Formula; Symmetry; System; Method; Remark; Result
tetragonal Al₂ZnGeAs₄; #121; -; r2SCAN; -; "ρ_calc 4.49 g/cm3; energy above the convex hull of competing phases 8 meV per atom; E_coh per atom 3.42 eV per atom"
(112) monoclinic IrSr₂SbO₆ surface; #14; -; r2SCAN; -; surface energy 1.33 J/m2
(221̄) monoclinic Fe₂Co₂PbBaF₁₂ surface; #9; -; r2SCAN; -; surface energy 0.45 J/m2
CsCuMo3O10; P21/m; -; r²SCAN+U; -; formation energy from the elements -1.87 eV per atom
cubic ordered Cs₀.₇₅Na₀.₂₅MgTeCl; #215; -; HSE06; -; calculated E_gap 3.88 eV
rhombohedral WMg₃Cu₄O₈; #166; -; HSE06; -; volume 11.8 Å³/atom
hexagonal ZnMn₂C; #194; -; r2SCAN; the magnetic order is undecided; "max. atomic moment 2.55 μ_B; spontaneous magnetization 0.00 T; absolute value of the spin polarization at E_F 0.00 %; min(E_non-FM) − E_FM -3 meV per magnetic atom"
tetragonal MnGeO₄; #109; -; r²SCAN+rVV10; -; "max. atomic moment 2.44 μ_B; spontaneous magnetization 0.00 T; min(E_non-FM) − E_FM -27 meV per magnetic atom"
tetragonal ZnMo₃Si₅; #107; -; r2SCAN; -; "max. atomic moment 0.20 μ_B; spontaneous magnetization 0.06 T; absolute value of the spin polarization at E_F 12 %"
triclinic Al₄Y₄O₁₁; #1; -; r2SCAN; -; calculated E_gap 2.20 eV
trigonal CuI (cuprous iodide); #164; (0001) face; r²SCAN+D4; -; surface energy 0.11 J/m2
monoclinic InHg₂CuSe₄; #8; -; r²SCAN+rVV10; -; "ρ_calc 7.03 g/cm3; energy above the convex hull of competing phases 32 meV per atom; E_coh per atom 2.75 eV per atom; DOS at E_F 0.01 per eV per atom"